Formula; Space group; Case; Method; Remark; Result
Si(100)-2×1 surface saturated with H–Si–Si–OH dimers, all oriented the same way within a row; -; "N atom (in C6H19AlN3; bonded to 2 C and Al) of reacted Al(NMe2)3 (turned into C6H19AlN3 (with H from the slab, on O)), coverage 0.85 × 10¹⁴ cm⁻²"; r²SCAN ΔSCF on r²SCAN+rVV10 geometries; "its lab check passed, but had no case like this; the surface is metastable, as it has a lower form; other products may be lower"; N 1s binding energy (referenced to the vacuum level of the adsorbate-free surface, calibrated to one measured line) 402.53 eV
bixbyite In2O3; Ia-3; Zn on In's site next to Zn on In's site, in its lowest form at each charge; HSE06; "the pair may not be bound; not checked against measurements"; "lowest principal elastic dipole moment at charge -2 and E_F = E_v (positive sign: defect expands the lattice) -6.1 eV; median eigenvalue of P_ij for q = -2 and E_F = E_v (positive = lattice expansion) -5.4 eV; maximum eigenvalue of the elastic dipole tensor P_ij for q = -2 and E_F = E_VBM (positive = expansive) -4.7 eV"